First-principles data

With HSE06 on r2SCAN geometries, we obtain for an O atom (bonded to 2 In and 2 Zn; 2.76 Å from the defect) at interstitial H (charge -1; as a hydroxyl; nearest metals In at 2.5 Å, Zn at 2.6 Å, In at 2.7 Å, In at 2.7 Å and In at 3.0 Å) in amorphous In-Ga-Zn-O (In:Ga:Zn = 4:1:1) (remark: such values missed their lab check; a learned potential made the glass; it may ionize in a larger cell; metals trap two of the electrons, and in HSE06 such forms are almost never as stable as charge +1) an electric quadrupole coupling constant C_Q of the O-17 nucleus of -1.36 MHz.

Calculations on structurally rearranged OH-functionalized amorphous SiO2 that has adsorbed 4.1 HCl molecules per square nanometer (1.45 nm² supercell) with r2SCAN+rVV10 (remark: a rebuilt layer, which a real surface needn't reach; one patch of a glass that a learned potential made) yield a mean QTAIM (Bader) atomic charge of added Cl bonded to 1 Si of -0.78 e and a mean Cl-Si bond length for added Cl bonded to 1 Si of 2.024 Å.

Calculations on an ordered monolayer of the phosphonic acid C4H11O3P (R-PO(OH)2 → RPO3H* + ½ H2, R = butyl) on clean molybdenum (110) surface (4.77 molecules/nm², 1 per cell) with BEEF-vdW on rev-vdW-DF2 geometries (remark: this kind of calculation missed its lab check; such changes were mostly too negative) yield a work function shift ΔΦ on coating of -2.59 eV.

With r2SCAN+rVV10//rev-vdW-DF2, we obtain for the reaction CCC* → C2* + C* on Si-terminated TiSi(210) (axes b < c < a) (remark: not checked against measurements; the surface itself rearranges) a reaction energy relative to isolated adsorbed species, without coadsorbate interactions of 0.84 eV.

With RPBE on rev-vdW-DF2 geometries, we obtain for one In atom on free-standing monolayer 1H-TaS2 with two S vacancies, one in each face and as close as they can be (remark: the same calculation in r2SCAN+rVV10 missed its lab check) an Eb at the lowest-energy site, relative to the free atom (positive = bound) of 2.31 eV, a transition-state energy for penetration relative to the free atom of 0.47 eV, a relative energy of the deepest site (zero: adatom on pristine sheet) of 0.27 eV and a transition-state energy of through-layer migration, adatom on the pristine layer as reference of 3.05 eV.

Calculations on a Zn atom (with a share of the trapped electrons; neighbours O at 2.01, 2.03 and 2.04 Å; nearest metal Zn at 2.71 Å; 4.76 Å from the defect) at interstitial H (charge -1; as a hydroxyl; nearest metals In at 2.6 Å, In at 2.7 Å, In at 2.7 Å, Zn at 2.9 Å and Zn at 3.1 Å) in amorphous In-Zn mixed oxide with a molar In-to-Zn ratio of 1:1 with LAK ΔSCF on r2SCAN geometries (remark: not checked against measurements; a learned potential made the glass; metals trap two of the electrons, and in HSE06 such forms are almost never as stable as charge +1; includes a lasting rearrangement of the glass; without the cell's charged background, about 0.2 eV higher per unit of positive charge) yield a Zn 2p core-level shift (CLS) from the mean Zn binding energy in the pristine film of 0.17 eV.

Calculations on gaseous SiMe2 (name: dimethylsilicon) with r2SCAN-D4//ωB97X-D3(BJ) (remark: this method's mean absolute error is over its lab check's limit) yield an AEA of 0.66 eV.

Calculations on Sn(C14H22N2) in solid form (molecular crystal, space group Cmcm, 2 formula units per primitive cell) with rev-vdW-DF2 (remark: this method missed its lab check on differences between like compounds) yield a ΔZPE of sublimation of -0.8 kJ/mol.

Calculations on the Co-O pair (Co on Al's site and interstitial O) in Al in Fm-3m, no. 225 (supercell, N_sites = 108) with RPBE on rescaled r2SCAN geometries (remark: not checked against measurements; takes r2SCAN's k-mesh correction, which is too large for this functional; too high if the lone guest has a lower state with a moment; may not be converged with the k-mesh; only an order of magnitude, with no vibrational entropy) yield a log10 of the equilibrium association constant K = [XY]/([X][Y]) in dilute solution at 100 °C (pair and free-solute concentrations per host atom) of 2.0 and a log10 of the equilibrium association constant K = [XY]/([X][Y]) in dilute solution at 400 °C (pair and free-solute concentrations per host atom) of 1.7.

With transition-state theory on r2SCAN+rVV10, we obtain for the reaction Si2Cl6 → Si2Cl5* + Cl* at a full inhibitor layer of butanethiol (bound by BuSH → C4H9S* + ½ H2; 6.1 per nm²) on bare Cu(111) (1.48 nm² cell, gas at 10 Pa) (remark: not checked against measurements; a surface atom is drawn up, over an unknown barrier; from a constrained structure, not a true saddle; its electronic state is in doubt; the final products' energy is unknown; with estimated vibrations) a log10(r_net / s⁻¹) per site at 250 °C, competing reactions neglected of -49.0, a log10(r_net / s⁻¹) per site at 400 °C, competing reactions neglected of -38.1 and a log10(r_net / s⁻¹) per site at 550 °C, competing reactions neglected of -31.2.

With ωB97M-V//ωB97X-D3(BJ), we obtain for the breakup of the free negative ion SnH2(NH2)2⁻ into SnH(NH2)2 and H⁻ fragments (remark: not checked against measurements; the ion is at best metastable) a 0 K dissociation energy of 2.03 eV.

With r2SCAN+rVV10, we obtain for the reaction Si2H6(g) → SiH3* + SiH3* (dissociative adsorption; SiH3 goes to the Ge atom and SiH3 to the Si atom) at two bonded surface atoms (bare Si and bare Ge) on otherwise H-terminated Si(110) (1.25 nm² supercell) a zero-point vibrational energy (ZPVE) correction to the barrier height, measured from the adsorbed state of -0.04 eV, a ZPE(TS) − ZPE(separated reactants) of -0.01 eV, a zero-point energy correction to the adsorption energy before reaction of 0.03 eV and a difference in zero-point energy between the product and the separated reactants (product minus reactants) of 0.08 eV.

With r2SCAN+rVV10, we obtain for C at the Al position in B3 AlSb a N_unpaired (q = +1) of 0.0, a N_unpaired (q = 0) of 1, a N_unpaired (q = -1) of 0.0 and a m_loc(C), q = 0, PAW-sphere projection of 0.14 μB.

Calculations on CH3NHCH2(ads) on Ni(111) with r2SCAN+rVV10//rev-vdW-DF2 (remark: the same calculation in rev-vdW-DF2 missed its lab check) yield a formation energy w.r.t. CH4(g) + NH3(g) + H2(g) of 1.40 eV.

With HSE06 on r2SCAN geometries, we obtain for the recoil ejection of Cl from the surface of β-Si3N4(0001) with 6.0 NH2 and 6.0 NH per nm², then modified (NH2 replaced by Cl: 0.7 per nm²) (Cl recoil perpendicular to and away from the surface, site 0.48 Å below the outermost atom, 1 Cl–Si surface bond, cell area 1.50 nm², 0 K) (remark: not checked against measurements) a vertical dissociation energy for removing a neutral chlorine atom at fixed geometry of 4.89 eV.

With r2SCAN + Boltzmann transport with a constant mean free path, we obtain for L10 PtZn in P4/mmm (r2SCAN structure) (remark: this method missed its lab check) an apparent carrier concentration from the magnitude of the mean Hall coefficient at 295 K of 5.35 ×10²² cm⁻³ and a μ_Hall/ℓ (T = 295 K, MFP ℓ in nm) of 1.09 cm2/V·s.